DFT results

amorphous SiO2 with 4.1 Si-CH3 per nm², O atom (in C3H6O; bonded to C, and to Si of the surface) of reacted acetone (turned into C4H9O (with CH3 from the slab, on Si)), coverage 0.69 per nm² | r²SCAN on r²SCAN+rVV10 geometries (remark: one small patch, and a learned potential made the glass; other products may be lower) | net Bader charge of the oxygen atom in the ground state: -1.39 e | O Bader charge (core-hole state, incl. hole charge): -0.79 e | increase in the adsorbate's Bader electron population with the core hole (an overestimate of the charge transfer): 0.32
clean (1̄11)-oriented monoclinic HfO₂ surface, surface O atom (bonded to H and 2 Hf; 0.1 Å above the adsorbate-free surface's top heavy atom) beside reacted HCOOH (split into CHO2 (on Hf) and H (on O)), coverage 0.76 per nm² | r²SCAN on r²SCAN+rVV10 geometries (remark: other products may be lower) | net Bader charge of the oxygen atom in the ground state: -1.31 e | O Bader charge (core-hole state, incl. hole charge): -0.81 e
(2×2) phase of fcc-site O on Ir(111) at 1/4 ML coverage, surface O atom (bonded to Ir, and to Mo of the adsorbate; 0.8 Å above the adsorbate-free surface's top heavy atom) beside intact adsorbed MoO2Cl2, coverage 0.98 per nm² | r²SCAN on r²SCAN+rVV10 geometries (remark: a bond of the surface opens) | net Bader charge of the oxygen atom in the ground state: -0.88 e | O Bader charge (core-hole state, incl. hole charge): -0.65 e
InGaZnO₄ in P2/m, No. 10, aluminum–vacancy complex (AlGa–VGa), Ga and Zn ordered in rows, charge -3, atom: O with 1 Al at 1.73 Å and 2 Zn at 1.88 to 2.01 Å, 1.7 Å from the defect | r²SCAN | net Bader charge on O in the ground state: -1.44 e | shift in the QTAIM atomic charge of O from its value in the defect-free crystal: -0.14 e
amorphous Al2O3 with 7.2 OH per nm², surface O atom (bonded to 3 Al; accepting an H bond from O; 2.9 Å below the adsorbate-free surface's top heavy atom) beside intact adsorbed InMe3, coverage 0.90 per nm² | r²SCAN on r²SCAN+rVV10 geometries (remark: one small patch, and a learned potential made the glass; the surface is metastable, as it has a lower form; at best metastable, as a reacted form is lower; a bond of the surface opens) | net Bader charge of the oxygen atom in the ground state: -1.63 e | O Bader charge (core-hole state, incl. hole charge): -0.93 e
pristine TiN (100) facet, O atom (bonded to H and C, and to Ti of the surface) of intact adsorbed MeOH, coverage 0.86 per nm² | r²SCAN on r²SCAN+rVV10 geometries | net Bader charge of the oxygen atom in the ground state: -1.22 e | O Bader charge (core-hole state, incl. hole charge): -0.92 e | increase in the adsorbate's Bader electron population with the core hole (an overestimate of the charge transfer): 0.72
HfZrO₄ in Pc, No. 7, fluorine–nitrogen complex (FO–NO), polar orthorhombic phase, Hf and Zr in alternate (001) planes, charge +2, on the O site with 2 Hf at 2.04 to 2.13 Å and 1 Zr at 2.17 Å and the O site with 2 Zr at 2.04 to 2.16 Å and 1 Hf at 2.13 Å | r²SCAN | Bader charge of one O atom 4.0 Å from the defect center: -1.30 e | Bader charge of one O atom 4.2 Å from the defect center: -1.35 e | Bader charge of one O atom 5.7 Å from the defect center: -1.32 e
pristine GaAs (110) facet, O atom (in ClMoO2; bonded to Mo, and to Ga of the surface; one of 2 alike) of the adsorbed product of the step MoO2Cl2 → MoO2Cl* + Cl*, coverage 0.74 per nm² | r²SCAN on r²SCAN+rVV10 geometries (remark: the product may have lower forms; less sure, as electrons probably drifted into a level that the hole pulls down) | O Bader charge (core-hole state, incl. hole charge): -0.65 e | increase in the adsorbate's Bader electron population with the core hole (an overestimate of the charge transfer): 0.61